First-principles data

Task: estimate the DFT-r2SCAN result for Ag₃Cd₅MgY₃ (space group Imm2, #44).
Answer: mean interatomic distance between cadmium and its 8 nearest neighbouring atoms 3.038 Å